{"formula": "CsPr(CO3)2", "sg": "P-1, #2", "xc": "DFT-r2SCAN", "averaged Cs self-IFC [N/m]": 41, "averaged Pr self-IFC [N/m]": 218, "averaged C self-IFC [N/m]": 886, "averaged O self-IFC [N/m]": 382}
{"formula": "BiFeO4", "sg": "I41md", "xc": "r²SCAN+U", "averaged Bi self-IFC [N/m]": 430, "averaged Fe self-IFC [N/m]": 201, "averaged O self-IFC [N/m]": 185}
{"formula": "NbV2Al", "sg": "Fm-3m", "xc": "DFT-r2SCAN", "averaged Nb self-IFC [N/m]": 214, "averaged V self-IFC [N/m]": 159, "averaged Al self-IFC [N/m]": 145}
{"formula": "tetragonal zirconium dioxide", "xc": "DFT-r2SCAN", "averaged Zr self-IFC [N/m]": 319, "averaged O self-IFC [N/m]": 216}